Simulation summary

With LAK ΔSCF on r²SCAN geometries, we obtain for a random atom in amorphous indium gallium zinc oxide with an atomic ratio of In:Ga:Zn = 2:2:1 (defect-free) (remark: not checked against measurements; a learned potential made the glass) an average In 3d binding energy shift of 16 sites with respect to the In average in the defect-free film of 0.00 eV, an In 3d core-level binding energy shift relative to the In average in the defect-free film (minimum over 16 sites) of -0.46 eV, a ΔBE(In 3d) relative to the In mean in the defect-free film (max of 16 sites) of 0.51 eV, an In 3d binding energy shift scatter (1σ, 16 sites) of 0.28 eV, an In 3d BE shift vs. the defect-free film's In mean (average of the 4 sites with 5 O as bonded neighbors) of 0.26 eV and an In 3d BE shift vs. the defect-free film's In mean (average of the 12 sites with 6 O as bonded neighbors) of -0.09 eV. With r²SCAN+rVV10, we obtain for one Xe atom in porous OSG (SiCOH) network of composition Si27C18O45H54 with three Si atoms for every two methyl groups (at one cell's lowest site, centred 2.48 Å from the nearest atom of the undisturbed glass, closest contact Xe to H 3.18 Å, at rest) (remark: the glass is a bond-switching model) a highest harmonic frequency of the guest (host atoms fixed) of 40 cm^-1, a 2nd highest harmonic frequency from the guest-only partial Hessian of 30 cm^-1 and a harmonic vibrational frequency of the guest's 3rd highest mode with the glass atoms frozen of 30 cm^-1. Calculations on the loss of one Br atom from adsorbed AlBr2 to the W(110) surface, leaving AlBr* and Br* with harmonic transition-state theory on r²SCAN+rVV10//rev-vdW-DF2 (remark: the same calculation in rev-vdW-DF2 missed its lab check on barriers; a bond is so stretched that an adsorbate may be little more than its pieces; the barrier may be far too high, as the path may not begin at the reactant's lowest pose; the path may not begin at the reactant's pose; the saddle is mainly another motion than the bond's breaking) yield a log10 kf(200 °C) in s⁻¹ of 6.9, a log10 kf(300 °C) in s⁻¹ of 7.8 and a log10 kf(400 °C) in s⁻¹ of 8.5. With PBEsol on HSE06 geometries, we obtain for a defect pair of a vacancy on the C sublattice and a Ti atom occupying a Si lattice site in 4H-SiC (4H polytype, charge -1, spin 1/2, on the hexagonal site of C and the quasi-cubic site of Si, about Cs symmetry, nucleus: Si with 3 C at 1.89 to 1.92 Å, 2.75 Å from the atom with the most spin, mean of 2 alike) a Voronoi atomic spin population ρ of 0.146 electrons. Calculations on the elementary step CpAl(N(CH3)2)2* → CpAl(N(CH3)2)* + N(CH3)2* over IrAl(110) with mixed Al/Ir termination with harmonic transition-state theory on RPBE//rev-vdW-DF2 yield a log10 kf(200 °C) in s⁻¹ of 2.0, a log10 kf(300 °C) in s⁻¹ of 4.0, a log10 kf(400 °C) in s⁻¹ of 5.4, a log10 of the site-normalized backward rate constant in s⁻¹ at unit coverages, 300 °C of 2.5 and a log10 of the reaction probability per gas-surface collision at 300 °C of -6.6. Calculations on the gas-phase reaction Sn(guan)2 → Sn(guan) + guan (guan: N,N'-diisopropyl-2-dimethylamidoguanidinato) with a collision-limit estimate on PBE0-D3(BJ) (remark: not checked against measurements) yield a log10 of the upper limit to the high-pressure-limit rate constant (s⁻¹) at 200 °C of -9.1, a log10 of the upper limit to the high-pressure-limit rate constant (s⁻¹) at 300 °C of -3.7 and a log10 of the upper limit to the high-pressure-limit rate constant (s⁻¹) at 400 °C of 0.2. Calculations on the reaction N-H* + Si2H6 → N-SiH2(SiH3)* + H2 on amorphous Si3N4 with 4.3 NH2 and 4.3 NH per 100 Å² of surface (1.16 nm² cell) with rev-vdW-DF2//r²SCAN+rVV10 (remark: r2SCAN+rVV10 missed its lab check on barriers; a lower path may exist; its edge-sharing tetrahedra may be unusually reactive; one patch of a glass that a learned potential made; the slab has a lower form) yield an Ea from the adsorbed state of 1.34 eV and a ΔE‡ relative to the separated reactants of 0.88 eV. Calculations on cyclo[CH2CH2CH2CH2CH] adsorbed on Rh(111) with RPBE//rev-vdW-DF2 (remark: the same calculation in rev-vdW-DF2 missed its lab check; some starts fell apart, so it may be short-lived) yield an E_form using CH4 gas and H2 gas as references of 5.16 eV. Calculations on Zn-site-doped ZnO (P63mc, [Y]/([Y]+[Zn]) = 2.78%, N_Y = 1.2×10²¹ cm⁻³) (periodic array of neutral dopants, at the undoped r2SCAN lattice, no spin-orbit coupling) with HSE06 on r²SCAN geometries (remark: this method missed its lab check) yield an optical bandgap increase with EF raised rigidly in the undoped host bands to give the same electron count of 1.320 eV, an optical effective mass of the undoped host in the rigid-band approximation at the same electron concentration of 0.447 m_e and an unscreened plasma energy of the undoped host in the rigid-band approximation at the same electron concentration of 1.90 eV. Calculations on 2H-MoS2:Re (P63/mmc, 12.5% Mo-site substitution, [Re] = 2.3×10²¹ cm⁻³) (bulk layered crystal, periodic array of neutral dopants, at the undoped r2SCAN+rVV10 lattice, no spin-orbit coupling) with r²SCAN on r²SCAN+rVV10 geometries (remark: not checked against measurements; the sampled k-points may miss some valleys) yield a penetration of the Fermi level into the conduction band of the impurity-free host with as many electrons in a uniform positive background of 0.198 eV. With r²SCAN+rVV10, we obtain for a Xe atom (in FXe; bonded to F, and to O of the surface) of reacted XeF2 (split into FXe (on O) and F (on Si)) on dehydrated a-SiO2 surface carrying free OH groups (1.4 per nm²) alongside strained, exposed Si atoms (coverage 0.69 per nm²) (remark: one small patch, and a learned potential made the glass; the surface is metastable, as it has a lower form; other products may be lower) a bond length d(Xe-F) of 2.05 Å, a bond length between adsorbate Xe and surface O of 2.03 Å and a Δz above the uppermost heavy atom of the adsorbate-free surface of 0.4 Å. With r²SCAN on HSE06 geometries, we obtain for a defect pair of H at an interstitial site and a vacancy on the Mg sublattice in MgO (charge 0, spin 1/2, about C4v symmetry, nucleus: O with 6 Mg at 2.08 to 2.15 Å, 2.94 Å from the atom with the most spin, mean of 4 alike) (remark: HSE06, which gave the structure, may spread the hole too far; in a test radical the isotropic part was over 25% off the all-electron value) an isotropic ¹⁷O hyperfine constant A_iso of -3.89 MHz and a ¹⁷O dipolar hyperfine coupling T (A∥ = a_iso + 2T) of -6.00 MHz. With PBE0-D3(BJ)//ωB97X-D3(BJ), we obtain for dissociative electron attachment to gas-phase TiOF yielding TiO⁻ + F (remark: not checked against measurements) a thermochemical threshold Eth(0 K) of 4.64 eV. With ωB97M-V/SMD//B3LYP-D4 with no outer waters, we obtain for [Co(NO2)(H2O)4]⁺ in aqueous solution (distorted octahedral, quartet, ligand bound by 2 O; ligand, in any protonation state: nitrite) an E_HOMO of -10.021 eV, an ε_LUMO (orbital may be diffuse) of 0.513 eV, a Gibbs energy of solvation in a continuum solvent of -359.3 kJ/mol and a dipole moment μ about the centre of mass of 11.83 D. Calculations on a defect pair of a vacancy on the O sublattice and a C atom occupying an O lattice site in monoclinic HfO2 [P2_1/c] (charge 0, on the O site with 3 Hf at 2.04 to 2.14 Å and the O site with 4 Hf at 2.14 to 2.25 Å, atom: C with 4 Hf at 2.08 to 2.24 Å and 1 O at 2.69 Å, part of the defect) with PBEsol ΔSCF on r²SCAN geometries (remark: such values missed their lab check) yield a C 1s core-level binding energy shift relative to interstitial C in charge state +4 of -10.74 eV. Calculations on the gas-phase ion-pair formation e⁻ + SiMe2(NHMe) → SiMe2⁻ + NHMe⁺ (rearranged) + e⁻ with B2GP-PLYP-D3(BJ)//ωB97X-D3(BJ) (remark: not checked against measurements) yield a thermochemical threshold Eth(0 K) of 8.75 eV. Calculations on an Al atom (bonded to 3 C, and to O of the surface) of intact adsorbed AlMe3 on a-InGaZnO4 (6.9 OH/nm²) (coverage 0.86 per nm²) with PBEsol ΔSCF on r²SCAN+rVV10 geometries (remark: not checked against measurements; one small patch, and a learned potential made the glass; the surface is metastable, as it has a lower form; at best metastable, as a reacted form is lower) yield an EB(Al 2p3/2) − EB(Al 2p3/2, Al bonded to 3 C in gaseous AlMe3) of -2.42 eV. Calculations on the reaction Si-O + H2O → Si-OH + H-O of one molecule with one Si-O bond in BSG (Si30B8O72, B:Si = 4:15) (at one 1.62 Å bond picked as typical, with the attacked Si bonded to 4 O, and the leaving O to 2 Si at an angle of 136° to the bond) with PBE0-D3(BJ) on r²SCAN+rVV10 geometries (remark: the glass is a bond-switching model; the highest of 2 saddles) yield a calculated transition-state band gap at Γ of 8.11 eV. With rev-vdW-DF2, we obtain for the reaction MoO2Br2* + SiH3* → MoO2Br* + SiH3Br* on Si-terminated tetragonal MoSi2(112) (remark: this method puts whole depositions too far uphill; the surface itself rearranges) a ΔEr (each adsorbed species calculated separately) of 0.14 eV. Calculations on an O atom (bonded to 4 Zn; 3.22 Å from the defect) at interstitial H (charge -1; as H on metal; nearest metals Zn at 1.6 Å, Zn at 1.8 Å, In at 2.9 Å, Zn at 3.0 Å and In at 3.3 Å) in amorphous indium gallium zinc oxide with an atomic ratio of In:Ga:Zn = 1:1:4 with HSE06 on r²SCAN geometries (remark: such values missed their lab check; a learned potential made the glass; usually not the lowest form at this charge) yield a NQCC C_Q for ¹⁷O of 1.30 MHz. With HSE06 on r²SCAN geometries, we obtain for interstitial H (charge 0; with a neutral H atom or a hole on O) in amorphous Ga-Zn-O with Ga:Zn = 1:1 (remark: not checked against measurements; a learned potential made the glass; such forms are almost never the stable ones; some sites aren't minima in HSE06; some sites ionize in HSE06) a σ of the entire EPR pattern (In, Ga and H hfs), avg. of 8 sites of 16.6 mT, a minimum standard deviation of the full EPR spectrum due to In, Ga and H hyperfine coupling among 8 sites of 14.6 mT, a standard deviation σ of the entire electron paramagnetic resonance spectrum due to indium, gallium and hydrogen hyperfine splittings, largest of 8 sites of 20.4 mT and a 1σ dispersion across 8 sites of the root-mean-square width of the complete electron paramagnetic resonance spectrum from In, Ga and H hyperfine couplings of 1.8 mT. With rev-vdW-DF2//r²SCAN+rVV10, we obtain for the reaction SiH2Cl* → SiH2* + Cl* (decomposition of an adsorbed fragment; the group's Cl moves to a surface Si atom that is three or more bonds from its site, and its Si atom bonds to a surface Si atom that is two bonds from its site) at the two atoms of one dimer (Si-SiH2Cl and Si-Cl) on otherwise clean Si(001)-2×1, strained by −1.5% in its plane (2.29 nm² cell) (remark: not checked against measurements) a ΔEr to the product at the lowest-energy site found of -0.74 eV. Calculations on perovskite SrTiO3 ((001) film clamped to the lattice of SrNbO3, space group Ima2) with PBEsol (remark: not checked against measurements) yield an elastic strain energy relative to the stress-free state of 63.7 meV per formula unit, a mean in-plane stress (positive for tension) of 5.4 GPa and an externally imposed biaxial lattice strain (tension taken as positive) of 2.99 %. With r²SCAN ΔSCF on HSE06 geometries, we obtain for an O atom (bonded to 1 Si at 1.59 Å and 1 In at 2.05 Å with an angle of 128°; 1.8 Å into the amorphous SiO2 from the interface) in a stack of a-SiO2-coated a-InGaZnO4 (model structure 2) (remark: atoms' shifts narrowly missed their lab check; one small model of the interface; includes this model's interface dipole) an O 1s CLS vs. mean BE inside a-InGaZnO4 of -0.34 eV.